First-principles data

monoclinic Ru5Ni3Ge2Si2 [Pm]
functional: GGA-PBE
remark: doubtful: it includes the strain energy of another functional's geometry
excess enthalpy over a mechanical mixture of Pmn21 Ni4GeSi and Pmn21 Ru4GeSi: 27.68 meV atom⁻¹

CrMnAlSb [P21]
functional: GGA-PBEsol
remark: doubtful: it includes the strain energy of another functional's geometry
formation energy: 0.10 eV/atom

Janus SnSSe [P3m1], two-dimensional crystal, 2 layers
functional: HSE06@PBE
remark: doubtful
ionization energy: 6.31 eV

rhombohedral Mg2GeSiO6 [R3]
functional: GGA-PBE
conduction-band effective mass: 0.39 m_e

wurtzite SiC (10-10), 8.0 Å film, hydrogen-capped
functional: GGA-PBEsol
electron affinity: 2.16 eV

AlBN2 [Pmc21], (010) surface, 10.1 Å film
functional: HSE06 hybrid DFT
electron affinity: 2.70 eV

SrZn2Si2 [Imm2], (010) surface, 8.9 Å film
functional: GGA-PBE
mean distance to the closest neighbouring atom: 2.635 Å
film thickness measured between the outermost atomic centers: 6.742 Å
minimum interatomic distance: 2.459 Å

monoclinic NbTa (1 0 0) [P21/m], 5.6 Å film
functional: GGA-PBEsol
density of electronic states g(E) within roughly 0.2 eV on either side of the Fermi level: 1.272 states/eV per atom

trigonal NbSiC2 [P3m1], Mo_Nb defect (site 2 of 2), 1 in 8
functional: GGA-PBEsol
density of electronic states g(E) within roughly 0.4 eV on either side of the Fermi level: 0.320 states/eV per atom

rhombohedral GaInS2 [R3m], two-dimensional crystal, 2 layers
functional: rev-vdW-DF2
conduction-band effective mass: 0.21 m_e

monoclinic ZnTl2I4 [P21]
functional: PBE0
calculated VBM–CBM gap: 4.50 eV

B19 TiPt [Pmma], (100) surface, 11.6 Å film
functional: PET-MAD-S 1.6 (machine-learned potential)
specific surface energy: 1.91 J/m2